α-quartz SiO2(0001) with a geminal silanol density of 9.7 × 10^14 OH/cm², etch step (*O)2Si(OH)2 + HF(g) + NH3(g) → (*O)SiF(OH)2 + *OH + NH3(g) (HF breaking the Si-O back bond, with NH3 as the proton's relay), A = 1.44 nm² per surface cell
functional: ωB97M-V//r2SCAN+rVV10
remark: not checked against measurements; a better way to the gas may need less
desorption energy of the gaseous product: 0.59 eV